crystal  case  theory  zinc-67 nuclear quadrupole coupling constant (NQCC) [MHz]  spin density integrated over the atom's Voronoi cell [electrons]
ZnO (zinc oxide)  vanadium replacing Zn, charge +2, spin 1/2, about Cs symmetry, nucleus: Zn with 4 O at 1.93 to 2.09 Å, 3.31 Å from the atom with the most spin, mean of 2 alike  r2SCAN on HSE06 geometries  21.9  0.004